Computed values

We ran ωB97M-V//ωB97X-D3(BJ) on gaseous Bi(SiH3)3 (name: tris(silyl)bismuth) and found that its Bi 6p contribution to the hole orbital after ionisation without geometry relaxation is 57 %, its Si 3p contribution to the hole orbital after ionisation without geometry relaxation is 17 %, its H 1s contribution to the hole orbital after ionisation without geometry relaxation is 12 %, its Bi 6s contribution to the hole orbital after ionisation without geometry relaxation is 10 % and its r$_{rms}$ (ionized orbital, vertical ionization) is 2.1 angstrom.
We ran ωB97M-V//ωB97X-D3(BJ) on gaseous Bi(vinyl)3 (name: trivinylbismuth) and found that its Bi 6p contribution to the hole orbital after ionisation without geometry relaxation is 49 %, its C 2p contribution to the hole orbital after ionisation without geometry relaxation is 30 %, its Bi 6s contribution to the hole orbital after ionisation without geometry relaxation is 11 %, its H 1s contribution to the hole orbital after ionisation without geometry relaxation is 5 % and its r$_{rms}$ (ionized orbital, vertical ionization) is 2.1 angstrom.